Relaxed structures from a DFT study of these cases, among others:
- the reaction O(surface) + 2 HF(g) → 2 F(surface) + H2O(g) on a rearranged form of fluorinated rutile TiO2(110), with terminal F and bridging F, after replacing 0.9 O per nm² by 2 F each
- the reaction O(surface) + F2(g) → 2 F(surface) + 1/2 O2(g) on a rearranged form of fluorinated rutile TiO2(110), with terminal F and bridging F, after replacing 0.9 O per nm² by 2 F each
- the removal of one surface atom as TiF4(g) on a rearranged form of fluorinated rutile TiO2(110), with terminal F and bridging F, after replacing 0.9 O per nm² by 2 F each
- the reaction O(surface) + 2 HF(g) → 2 F(surface) + H2O(g) on a rearranged form of fluorinated rutile TiO2(110), with terminal F and bridging F, after replacing 1.7 O per nm² by 2 F each
- the reaction O(surface) + F2(g) → 2 F(surface) + 1/2 O2(g) on a rearranged form of fluorinated rutile TiO2(110), with terminal F and bridging F, after replacing 1.7 O per nm² by 2 F each
- the removal of one surface atom as TiF4(g) on a rearranged form of fluorinated rutile TiO2(110), with terminal F and bridging F, after replacing 1.7 O per nm² by 2 F each
- a rearranged form of fluorinated rutile TiO2(110), with terminal F and bridging F, after replacing 2.6 O per nm² by 2 F each
- the reaction O(surface) + 2 HF(g) → 2 F(surface) + H2O(g) on a rearranged form of fluorinated rutile TiO2(110), with terminal F and bridging F, after replacing 3.5 O per nm² by 2 F each

They can include metastable forms and reference structures, such as a clean host or a free molecule. Learned potentials proposed many of the starting structures, and made any amorphous part.

The surface at one coverage (F14H12O71Ti36), relaxed in r2SCAN+rVV10 with the first 54 atoms held:
133
Lattice="10.9719 0 0 3.3121 10.4601 0 0 0 30" pbc="T T F"
H 0.694 0.504 2
H 3.074 2.247 2
H 5.455 3.991 2
H 7.835 5.734 2
H 10.216 7.477 2
H 12.597 9.221 2
H 6.2 1.511 2.433
O 2.484 1.582 2.391
O 4.865 3.325 2.391
H 8.581 3.255 2.433
H 10.962 4.998 2.433
O 7.245 5.068 2.391
H 2.371 6.741 2.433
O 9.626 6.812 2.391
H 4.751 8.485 2.433
O 12.007 8.555 2.391
H 7.132 10.228 2.433
O 3.415 10.299 2.391
O 6.676 0.872 3.001
O 9.057 2.615 3.001
O 11.438 4.358 3.001
O 2.846 6.102 3.001
O 5.227 7.845 3.001
O 7.608 9.588 3.001
Ti 0 0 4.27
Ti 5.486 0 4.27
O 9.032 0.152 4.27
O 4.321 1.591 4.27
Ti 2.381 1.743 4.27
Ti 7.867 1.743 4.27
O 11.413 1.895 4.27
O 6.701 3.335 4.27
Ti 4.761 3.487 4.27
Ti 10.247 3.487 4.27
O 2.821 3.639 4.27
O 9.082 5.078 4.27
Ti 1.656 5.23 4.27
Ti 7.142 5.23 4.27
O 5.202 5.382 4.27
O 11.463 6.821 4.27
Ti 4.037 6.973 4.27
Ti 9.523 6.973 4.27
O 7.583 7.125 4.27
O 2.871 8.565 4.27
Ti 6.417 8.717 4.27
Ti 11.903 8.717 4.27
O 9.963 8.869 4.27
O 5.252 10.308 4.27
O 6.676 0.872 5.538
O 9.057 2.615 5.538
O 11.438 4.358 5.538
O 2.846 6.102 5.538
O 5.227 7.845 5.538
O 7.608 9.588 5.538
O 2.404 1.721 6.294
O 4.792 3.466 6.278
O 7.174 5.209 6.299
O 9.55 6.956 6.288
O 11.922 8.702 6.316
O 3.336 10.442 6.289
Ti 3.574 2.62 7.447
O 8.628 0.696 7.514
Ti 6.703 0.849 7.496
O 11.019 2.453 7.522
O 7.138 2.749 7.541
O 2.427 4.2 7.502
Ti 6.016 4.37 7.511
O 4.796 5.941 7.505
Ti 2.856 6.114 7.527
O 7.171 7.666 7.488
Ti 5.28 7.815 7.539
Ti 10.668 7.761 7.46
O 9.584 9.44 7.546
Ti 13.179 9.625 7.467
O 5.669 9.718 7.528
O 4.773 1.011 7.558
Ti 9.069 2.599 7.633
Ti 11.45 4.311 7.56
O 9.521 4.49 7.565
O 11.907 6.253 7.556
O 3.295 7.98 7.56
Ti 7.646 9.599 7.599
Ti 1.231 0.835 7.653
Ti 8.321 6.07 7.688
O 2.406 1.74 8.832
O 4.757 3.497 8.809
O 7.133 5.226 8.838
O 9.539 6.984 8.824
O 14.276 10.457 8.818
F 11.927 8.701 8.874
F 6.819 0.915 9.446
O 7.539 9.45 9.44
O 9.102 2.56 9.525
O 11.499 4.328 9.494
O 2.91 6.051 9.514
O 5.273 7.792 9.527
Ti 4.792 3.413 10.649
O 4.337 1.583 10.722
Ti 12.609 5.189 10.677
Ti 4.123 6.933 10.741
Ti 6.583 8.761 10.727
Ti 2.422 1.732 10.777
O 6.722 3.306 10.766
O 9.115 5.043 10.812
O 11.525 6.77 10.782
O 2.899 8.498 10.818
F 10.073 8.801 10.779
O 5.263 10.248 10.76
O 9.003 0.065 10.864
O 11.458 1.877 10.876
Ti 10.136 3.327 10.885
O 2.83 3.62 10.866
O 5.208 5.354 10.897
Ti 9.531 6.865 10.912
O 7.606 7.115 10.869
Ti 7.819 1.603 11.031
Ti 7.137 5.155 11.022
Ti 3.378 10.427 10.952
Ti 12.01 8.65 11.095
O 9.032 2.544 12.038
F 11.45 4.342 12.012
F 2.866 6.084 12.003
F 5.238 7.826 12.022
F 7.555 9.703 12.149
O 6.586 0.934 12.184
F 2.804 1.437 12.646
Ti 4.855 1.07 12.658
F 4.919 2.982 12.685
F 9.608 7.014 12.659
F 3.343 10.399 12.704
F 7.203 5.138 12.767
F 11.938 8.613 12.825
F 4.82 0.777 14.374

The surface at one coverage (F16H12O70Ti36), relaxed in r2SCAN+rVV10 with the first 54 atoms held:
134
Lattice="10.9719 0 0 3.3121 10.4601 0 0 0 30" pbc="T T F"
H 0.694 0.504 2
H 3.074 2.247 2
H 5.455 3.991 2
H 7.835 5.734 2
H 10.216 7.477 2
H 12.597 9.221 2
H 6.2 1.511 2.433
O 2.484 1.582 2.391
O 4.865 3.325 2.391
H 8.581 3.255 2.433
H 10.962 4.998 2.433
O 7.245 5.068 2.391
H 2.371 6.741 2.433
O 9.626 6.812 2.391
H 4.751 8.485 2.433
O 12.007 8.555 2.391
H 7.132 10.228 2.433
O 3.415 10.299 2.391
O 6.676 0.872 3.001
O 9.057 2.615 3.001
O 11.438 4.358 3.001
O 2.846 6.102 3.001
O 5.227 7.845 3.001
O 7.608 9.588 3.001
Ti 0 0 4.27
Ti 5.486 0 4.27
O 9.032 0.152 4.27
O 4.321 1.591 4.27
Ti 2.381 1.743 4.27
Ti 7.867 1.743 4.27
O 11.413 1.895 4.27
O 6.701 3.335 4.27
Ti 4.761 3.487 4.27
Ti 10.247 3.487 4.27
O 2.821 3.639 4.27
O 9.082 5.078 4.27
Ti 1.656 5.23 4.27
Ti 7.142 5.23 4.27
O 5.202 5.382 4.27
O 11.463 6.821 4.27
Ti 4.037 6.973 4.27
Ti 9.523 6.973 4.27
O 7.583 7.125 4.27
O 2.871 8.565 4.27
Ti 6.417 8.717 4.27
Ti 11.903 8.717 4.27
O 9.963 8.869 4.27
O 5.252 10.308 4.27
O 6.676 0.872 5.538
O 9.057 2.615 5.538
O 11.438 4.358 5.538
O 2.846 6.102 5.538
O 5.227 7.845 5.538
O 7.608 9.588 5.538
O 2.416 1.717 6.294
O 4.791 3.45 6.292
O 7.183 5.188 6.296
O 9.56 6.949 6.291
O 11.93 8.689 6.291
O 3.343 10.441 6.299
Ti 3.585 2.591 7.449
Ti 10.733 7.83 7.433
O 8.633 0.7 7.493
Ti 6.707 0.868 7.497
O 11.021 2.446 7.491
O 2.411 4.183 7.527
Ti 11.451 4.331 7.502
O 4.824 5.932 7.459
O 7.183 7.661 7.462
Ti 5.265 7.819 7.531
O 3.319 7.991 7.539
O 9.582 9.431 7.534
O 5.676 9.714 7.545
Ti 1.199 0.822 7.607
O 4.778 1.006 7.592
Ti 9.088 2.573 7.63
O 7.142 2.743 7.568
Ti 5.99 4.383 7.567
O 9.521 4.488 7.562
Ti 8.305 6.048 7.572
Ti 2.857 6.072 7.617
O 11.893 6.221 7.586
Ti 7.649 9.568 7.62
Ti 13.184 9.589 7.551
O 10.965 0.015 8.836
O 2.401 1.738 8.842
O 4.755 3.51 8.831
O 7.139 5.249 8.833
O 9.524 6.989 8.838
O 11.913 8.703 8.836
F 11.391 4.181 9.446
O 3.072 6.115 9.448
F 6.879 0.872 9.46
O 9.15 2.523 9.541
O 5.315 7.738 9.54
O 7.538 9.383 9.454
Ti 2.436 1.598 10.731
O 4.37 1.555 10.709
O 6.75 3.284 10.744
Ti 4.873 3.373 10.669
Ti 4.068 6.845 10.709
Ti 9.58 6.817 10.662
O 11.501 6.754 10.731
Ti 12.028 8.618 10.656
Ti 6.564 8.676 10.74
O 9.129 5.01 10.75
O 2.934 8.512 10.774
O 5.275 10.233 10.766
O 9.032 0.04 10.947
O 11.501 1.864 10.944
Ti 10.194 3.32 10.868
F 2.893 3.549 10.91
F 10.051 8.754 10.941
Ti 7.856 1.605 11.049
Ti 7.162 5.175 11.049
O 5.228 5.306 10.98
O 7.667 7.082 10.98
Ti 3.35 10.403 11.04
O 9.072 2.56 12.034
F 5.253 7.825 12.014
F 11.419 4.451 12.116
O 6.61 0.942 12.19
F 2.771 6.161 12.157
F 7.558 9.685 12.155
Ti 4.866 1.027 12.649
F 2.845 1.427 12.635
Ti 11.881 6.24 12.638
F 4.935 2.959 12.678
F 10.01 6.603 12.7
F 12.1 8.132 12.696
F 7.298 5.03 12.783
F 3.396 10.332 12.782
F 12.079 5.948 14.343
F 4.854 0.76 14.372

The surface at one coverage (F18H12O69Ti36), relaxed in r2SCAN+rVV10 with the first 54 atoms held:
135
Lattice="10.9719 0 0 3.3121 10.4601 0 0 0 30" pbc="T T F"
H 0.694 0.504 2
H 3.074 2.247 2
H 5.455 3.991 2
H 7.835 5.734 2
H 10.216 7.477 2
H 12.597 9.221 2
H 6.2 1.511 2.433
O 2.484 1.582 2.391
O 4.865 3.325 2.391
H 8.581 3.255 2.433
H 10.962 4.998 2.433
O 7.245 5.068 2.391
H 2.371 6.741 2.433
O 9.626 6.812 2.391
H 4.751 8.485 2.433
O 12.007 8.555 2.391
H 7.132 10.228 2.433
O 3.415 10.299 2.391
O 6.676 0.872 3.001
O 9.057 2.615 3.001
O 11.438 4.358 3.001
O 2.846 6.102 3.001
O 5.227 7.845 3.001
O 7.608 9.588 3.001
Ti 0 0 4.27
Ti 5.486 0 4.27
O 9.032 0.152 4.27
O 4.321 1.591 4.27
Ti 2.381 1.743 4.27
Ti 7.867 1.743 4.27
O 11.413 1.895 4.27
O 6.701 3.335 4.27
Ti 4.761 3.487 4.27
Ti 10.247 3.487 4.27
O 2.821 3.639 4.27
O 9.082 5.078 4.27
Ti 1.656 5.23 4.27
Ti 7.142 5.23 4.27
O 5.202 5.382 4.27
O 11.463 6.821 4.27
Ti 4.037 6.973 4.27
Ti 9.523 6.973 4.27
O 7.583 7.125 4.27
O 2.871 8.565 4.27
Ti 6.417 8.717 4.27
Ti 11.903 8.717 4.27
O 9.963 8.869 4.27
O 5.252 10.308 4.27
O 6.676 0.872 5.538
O 9.057 2.615 5.538
O 11.438 4.358 5.538
O 2.846 6.102 5.538
O 5.227 7.845 5.538
O 7.608 9.588 5.538
O 2.403 1.724 6.292
O 4.793 3.464 6.296
O 7.183 5.21 6.301
O 9.544 6.935 6.291
O 11.93 8.689 6.271
O 3.347 10.451 6.278
Ti 1.196 0.856 7.416
O 8.633 0.721 7.523
Ti 6.697 0.834 7.536
O 4.772 1.026 7.532
O 11.01 2.446 7.525
Ti 9.045 2.606 7.542
O 2.427 4.197 7.515
Ti 11.484 4.321 7.534
O 4.794 5.919 7.477
Ti 2.865 6.092 7.534
Ti 8.394 6.1 7.46
O 7.185 7.683 7.519
O 3.301 7.97 7.532
O 9.575 9.432 7.481
Ti 3.667 2.614 7.585
O 7.138 2.742 7.566
Ti 5.933 4.356 7.563
O 9.53 4.494 7.581
O 11.905 6.219 7.58
Ti 5.253 7.845 7.565
Ti 10.781 7.87 7.637
Ti 7.62 9.548 7.569
Ti 13.048 9.513 7.582
O 5.687 9.72 7.562
O 2.386 1.754 8.835
O 4.769 3.498 8.836
O 7.149 5.212 8.847
O 11.913 8.725 8.766
O 3.313 10.45 8.845
O 9.529 7 8.87
O 5.197 7.67 9.439
O 7.756 9.64 9.441
O 9.083 2.564 9.526
O 11.533 4.271 9.523
O 6.71 0.763 9.563
O 2.939 6.068 9.557
Ti 2.358 1.716 10.662
Ti 10.291 3.451 10.68
O 9.159 5.019 10.725
Ti 7.212 5.072 10.683
Ti 4.293 6.956 10.72
Ti 8.641 10.424 10.701
Ti 14.223 10.447 10.683
O 4.341 1.569 10.807
Ti 7.911 1.569 10.808
O 6.732 3.289 10.823
Ti 1.741 5.282 10.78
Ti 9.701 6.886 10.777
F 7.631 6.991 10.83
F 3.068 8.507 10.809
O 5.261 10.329 10.789
O 11.409 1.869 10.866
O 2.85 3.609 10.938
O 5.282 5.364 10.948
O 11.446 6.608 10.85
O 9.141 0.291 10.999
Ti 4.762 3.447 11.066
F 9.719 8.814 11.056
F 9.055 2.696 12.028
F 11.464 4.273 12.025
F 2.896 6.112 12.048
F 6.666 0.848 12.055
F 5.225 7.98 12.187
F 7.461 9.716 12.206
F 2.513 1.268 12.735
F 7.388 5.214 12.727
F 9.42 6.768 12.69
Ti 5.598 9.848 12.678
F 3.708 10.129 12.687
F 4.85 3.383 12.809
Ti 8.184 6.14 14.19
F 7.836 7.833 14.449
F 5.673 9.606 14.402
F 9.617 5.558 14.993
F 6.972 5.453 15.246

The surface at one coverage (F18H12O69Ti36), relaxed in r2SCAN+rVV10 with the first 54 atoms held:
135
Lattice="10.9719 0 0 3.3121 10.4601 0 0 0 30" pbc="T T F"
H 0.693 0.504 2
H 3.074 2.247 2
H 5.455 3.991 2
H 7.835 5.734 2
H 10.216 7.477 2
H 12.597 9.221 2
H 6.201 1.511 2.433
O 2.484 1.582 2.391
O 4.865 3.325 2.391
H 8.581 3.255 2.433
H 10.962 4.998 2.433
O 7.245 5.068 2.391
H 2.371 6.741 2.433
O 9.626 6.812 2.391
H 4.751 8.485 2.433
O 12.007 8.555 2.391
H 7.132 10.228 2.433
O 3.415 10.299 2.391
O 6.676 0.872 3.001
O 9.057 2.615 3.001
O 11.438 4.358 3.001
O 2.846 6.102 3.001
O 5.227 7.845 3.001
O 7.608 9.588 3.001
Ti 0 0 4.27
Ti 5.486 0 4.27
O 9.032 0.152 4.27
O 4.321 1.591 4.27
Ti 2.381 1.743 4.27
Ti 7.867 1.743 4.27
O 11.413 1.895 4.27
O 6.701 3.335 4.27
Ti 4.761 3.487 4.27
Ti 10.247 3.487 4.27
O 2.821 3.639 4.27
O 9.082 5.078 4.27
Ti 1.656 5.23 4.27
Ti 7.142 5.23 4.27
O 5.202 5.382 4.27
O 11.463 6.821 4.27
Ti 4.037 6.973 4.27
Ti 9.523 6.973 4.27
O 7.583 7.125 4.27
O 2.871 8.565 4.27
Ti 6.417 8.717 4.27
Ti 11.903 8.717 4.27
O 9.963 8.869 4.27
O 5.252 10.308 4.27
O 6.676 0.872 5.538
O 9.057 2.615 5.538
O 11.438 4.358 5.538
O 2.846 6.102 5.538
O 5.227 7.845 5.538
O 7.608 9.588 5.538
O 2.418 1.716 6.297
O 4.79 3.456 6.294
O 7.182 5.198 6.292
O 9.554 6.94 6.293
O 11.945 8.687 6.292
O 3.341 10.428 6.292
O 4.804 5.919 7.446
O 9.593 9.421 7.444
O 8.639 0.714 7.519
Ti 1.199 0.875 7.547
Ti 6.716 0.853 7.534
O 4.771 1.022 7.536
O 11.025 2.443 7.453
Ti 3.628 2.545 7.515
Ti 9.071 2.582 7.546
O 2.419 4.194 7.528
Ti 11.475 4.342 7.527
Ti 5.945 4.368 7.537
O 9.522 4.494 7.542
Ti 2.86 6.065 7.545
Ti 8.381 6.062 7.495
O 7.165 7.658 7.52
Ti 5.271 7.833 7.527
O 3.3 7.974 7.541
Ti 13.146 9.532 7.505
O 7.155 2.742 7.574
O 11.909 6.219 7.579
Ti 10.71 7.873 7.554
O 5.672 9.697 7.582
Ti 7.624 9.549 7.675
O 10.971 0.027 8.828
O 2.377 1.744 8.832
O 4.776 3.507 8.833
O 7.132 5.24 8.828
O 9.529 6.998 8.829
O 11.893 8.729 8.831
F 6.657 0.703 9.428
F 9.259 2.606 9.435
F 11.401 4.175 9.439
F 3.045 6.086 9.437
F 5.176 7.643 9.432
O 7.801 9.57 9.445
F 6.812 3.228 10.619
F 11.551 6.721 10.614
F 5.317 10.206 10.623
O 4.377 1.53 10.686
O 9.141 5.012 10.677
Ti 7.173 5.31 10.72
O 2.921 8.511 10.676
Ti 14.202 10.444 10.747
Ti 2.418 1.818 10.763
Ti 4.695 3.453 10.757
Ti 9.457 6.94 10.758
Ti 11.938 8.797 10.756
O 11.459 1.85 10.89
O 5.261 5.317 10.908
O 10.012 8.814 10.916
Ti 8.64 10.295 10.891
O 9.109 0.051 10.964
O 2.916 3.53 10.962
O 7.674 7.011 10.962
Ti 10.311 3.499 11.061
Ti 4.056 6.964 11.075
F 6.674 0.948 12.057
O 9.04 2.688 12.14
O 11.4 4.42 12.125
O 2.822 6.175 12.132
O 5.165 7.904 12.142
O 7.545 9.647 12.136
F 2.537 1.15 12.567
Ti 7.331 2.657 12.61
F 5.325 3.12 12.558
F 7.333 4.62 12.583
Ti 12.045 6.079 12.63
F 10.061 6.637 12.565
F 12.076 8.12 12.567
Ti 5.774 9.548 12.646
F 3.823 10.138 12.569
F 7.367 2.406 14.326
F 12.117 5.954 14.362
F 5.865 9.443 14.378

The surface at one coverage (F20H12O68Ti36), relaxed in r2SCAN+rVV10 with the first 54 atoms held:
136
Lattice="10.9719 0 0 3.3121 10.4601 0 0 0 30" pbc="T T F"
H 0.694 0.504 2
H 3.074 2.247 2
H 5.455 3.991 2
H 7.835 5.734 2
H 10.216 7.477 2
H 12.597 9.221 2
H 6.2 1.511 2.433
O 2.484 1.582 2.391
O 4.865 3.325 2.391
H 8.581 3.255 2.433
H 10.962 4.998 2.433
O 7.245 5.068 2.391
H 2.371 6.741 2.433
O 9.626 6.812 2.391
H 4.751 8.485 2.433
O 12.007 8.555 2.391
H 7.132 10.228 2.433
O 3.415 10.299 2.391
O 6.676 0.872 3.001
O 9.057 2.615 3.001
O 11.438 4.358 3.001
O 2.846 6.102 3.001
O 5.227 7.845 3.001
O 7.608 9.588 3.001
Ti 0 0 4.27
Ti 5.486 0 4.27
O 9.032 0.152 4.27
O 4.321 1.591 4.27
Ti 2.381 1.743 4.27
Ti 7.867 1.743 4.27
O 11.413 1.895 4.27
O 6.701 3.335 4.27
Ti 4.761 3.487 4.27
Ti 10.247 3.487 4.27
O 2.821 3.639 4.27
O 9.082 5.078 4.27
Ti 1.656 5.23 4.27
Ti 7.142 5.23 4.27
O 5.202 5.382 4.27
O 11.463 6.821 4.27
Ti 4.037 6.973 4.27
Ti 9.523 6.973 4.27
O 7.583 7.125 4.27
O 2.871 8.565 4.27
Ti 6.417 8.717 4.27
Ti 11.903 8.717 4.27
O 9.963 8.869 4.27
O 5.252 10.308 4.27
O 6.676 0.872 5.538
O 9.057 2.615 5.538
O 11.438 4.358 5.538
O 2.846 6.102 5.538
O 5.227 7.845 5.538
O 7.608 9.588 5.538
O 0.038 0.001 6.289
O 2.396 1.729 6.305
O 4.784 3.468 6.298
O 7.177 5.22 6.3
O 9.533 6.943 6.288
O 11.931 8.7 6.267
O 8.638 0.73 7.529
Ti 1.189 0.854 7.459
Ti 6.697 0.851 7.512
O 4.776 1.035 7.519
O 11.005 2.451 7.54
Ti 9.057 2.607 7.531
O 2.413 4.192 7.53
Ti 11.473 4.34 7.532
O 4.782 5.919 7.485
Ti 2.865 6.094 7.515
Ti 8.381 6.1 7.467
O 7.183 7.69 7.527
O 3.29 7.967 7.519
O 9.577 9.444 7.489
O 5.686 9.721 7.547
Ti 3.653 2.615 7.564
O 7.144 2.753 7.554
Ti 5.944 4.361 7.594
O 9.524 4.496 7.57
O 11.893 6.218 7.56
Ti 5.255 7.851 7.562
Ti 10.777 7.88 7.62
Ti 13.056 9.518 7.594
Ti 7.617 9.558 7.563
O 4.771 3.5 8.836
O 11.91 8.723 8.759
O 2.39 1.728 8.868
O 7.153 5.215 8.852
O 9.547 6.991 8.865
O 3.324 10.443 8.872
O 5.162 7.704 9.423
O 7.733 9.674 9.424
O 6.73 0.841 9.542
O 9.084 2.597 9.545
O 11.484 4.287 9.544
O 2.861 6.069 9.538
Ti 5.339 0.013 10.65
Ti 2.383 1.823 10.71
Ti 10.27 3.466 10.719
Ti 7.195 5.165 10.747
Ti 4.211 6.951 10.653
F 7.62 7.077 10.654
F 2.968 8.497 10.727
F 5.338 10.197 10.729
Ti 14.146 10.431 10.737
O 4.359 1.619 10.752
Ti 7.884 1.634 10.797
O 9.14 5.055 10.819
Ti 12.64 5.321 10.792
O 5.228 5.372 10.845
Ti 9.66 6.952 10.774
O 11.435 1.824 10.888
O 6.752 3.339 10.863
O 2.816 3.595 10.916
O 11.41 6.635 10.912
F 9.79 8.892 10.903
O 9.122 0.299 10.992
Ti 4.804 3.476 11.018
F 6.669 0.885 12.038
F 9.061 2.681 12.048
F 11.474 4.263 12.046
F 2.871 6.083 12.036
F 5.008 7.936 12.124
F 7.564 9.855 12.143
F 2.549 1.117 12.592
F 7.151 5.554 12.63
F 9.229 7.108 12.63
F 3.823 10.048 12.577
F 4.804 3.436 12.764
Ti 5.759 9.602 12.851
F 6.816 8.176 13.582
Ti 8.016 6.553 14.219
F 9.058 5.161 14.426
F 5.445 9.991 14.496
F 6.663 6.09 15.219
F 8.856 7.719 15.213

The surface at one coverage (F20H12O68Ti36), relaxed in r2SCAN+rVV10 with the first 54 atoms held:
136
Lattice="10.9719 0 0 3.3121 10.4601 0 0 0 30" pbc="T T F"
H 0.694 0.504 2
H 3.074 2.247 2
H 5.455 3.991 2
H 7.835 5.734 2
H 10.216 7.477 2
H 12.597 9.221 2
H 6.2 1.511 2.433
O 2.484 1.582 2.391
O 4.865 3.325 2.391
H 8.581 3.255 2.433
H 10.962 4.998 2.433
O 7.245 5.068 2.391
H 2.371 6.741 2.433
O 9.626 6.812 2.391
H 4.751 8.485 2.433
O 12.007 8.555 2.391
H 7.132 10.228 2.433
O 3.415 10.299 2.391
O 6.676 0.872 3.001
O 9.057 2.615 3.001
O 11.438 4.358 3.001
O 2.846 6.102 3.001
O 5.227 7.845 3.001
O 7.608 9.588 3.001
Ti 0 0 4.27
Ti 5.486 0 4.27
O 9.032 0.152 4.27
O 4.321 1.591 4.27
Ti 2.381 1.743 4.27
Ti 7.867 1.743 4.27
O 11.413 1.895 4.27
O 6.701 3.335 4.27
Ti 4.761 3.487 4.27
Ti 10.247 3.487 4.27
O 2.821 3.639 4.27
O 9.082 5.078 4.27
Ti 1.656 5.23 4.27
Ti 7.142 5.23 4.27
O 5.202 5.382 4.27
O 11.463 6.821 4.27
Ti 4.037 6.973 4.27
Ti 9.523 6.973 4.27
O 7.583 7.125 4.27
O 2.871 8.565 4.27
Ti 6.417 8.717 4.27
Ti 11.903 8.717 4.27
O 9.963 8.869 4.27
O 5.252 10.308 4.27
O 6.676 0.872 5.538
O 9.057 2.615 5.538
O 11.438 4.358 5.538
O 2.846 6.102 5.538
O 5.227 7.845 5.538
O 7.608 9.588 5.538
O 2.427 1.706 6.27
O 4.815 3.462 6.277
O 7.185 5.193 6.292
O 9.559 6.929 6.301
O 11.96 8.683 6.297
O 3.34 10.405 6.289
O 11.015 2.438 7.448
O 4.791 5.916 7.447
O 9.598 9.412 7.427
O 8.659 0.711 7.501
Ti 6.701 0.859 7.529
Ti 9.102 2.552 7.488
O 2.419 4.2 7.518
Ti 5.925 4.318 7.5
Ti 11.475 4.345 7.547
Ti 8.37 6.041 7.507
Ti 2.871 6.072 7.484
O 7.17 7.656 7.519
Ti 5.278 7.82 7.536
Ti 10.728 7.879 7.537
Ti 13.183 9.57 7.489
Ti 1.279 0.896 7.621
O 4.801 1.018 7.562
Ti 3.559 2.526 7.588
O 7.161 2.733 7.598
O 9.518 4.482 7.563
O 11.907 6.214 7.589
O 3.302 7.962 7.57
O 5.681 9.682 7.601
Ti 7.635 9.542 7.669
O 2.397 1.748 8.759
O 4.753 3.532 8.832
O 7.123 5.255 8.837
O 9.523 7.006 8.839
O 11.899 8.727 8.845
O 10.982 0.045 8.871
F 6.775 0.612 9.429
F 11.388 4.129 9.442
F 5.175 7.601 9.443
O 7.846 9.545 9.448
F 9.266 2.549 9.461
F 3.014 6.037 9.465
F 6.784 3.271 10.646
F 11.534 6.688 10.635
O 4.662 1.512 10.658
Ti 4.672 3.281 10.723
O 9.117 5.022 10.673
Ti 7.062 5.354 10.713
Ti 9.434 7.001 10.725
O 2.953 8.449 10.706
Ti 12.003 8.815 10.733
F 5.271 10.012 10.679
Ti 0.042 0.051 10.778
Ti 8.709 10.312 10.838
O 5.214 5.344 10.917
O 10.054 8.796 10.949
O 9.199 0.034 10.999
Ti 10.081 3.501 10.971
Ti 3.927 6.854 10.977
O 7.657 7.036 10.976
O 11.377 1.896 11.191
O 2.948 3.53 11.193
F 6.745 0.962 12.148
O 11.441 4.324 12.085
O 2.766 6.148 12.137
F 5.187 7.824 12.126
O 7.585 9.645 12.148
O 8.957 2.742 12.164
Ti 1.724 2.826 12.245
F 5.307 3.13 12.604
F 7.285 4.676 12.587
Ti 11.971 6.115 12.632
F 10.036 6.572 12.563
F 12.067 8.089 12.584
Ti 5.868 9.635 12.558
F 3.845 10.076 12.614
F 2.572 1.118 12.677
Ti 7.24 2.704 12.688
F 1.977 3.249 13.938
F 5.861 9.309 14.271
F 7.34 2.512 14.407
F 12.041 5.965 14.354
